{"formula": "Cr3Ta4", "sg": "P6/mmm, No. 191", "case": "uniaxial strain ∥ [0001]: +3.6%", "xc": "DFT-PBEsol", "electronic density of states near the Fermi level (within about 0.2 eV) [states/eV per atom]": 0.818, "E(ε) − E(0) [meV/atom]": 19.13, "longitudinal stress in uniaxial tension (+) or compression (−) [GPa]": 11.02}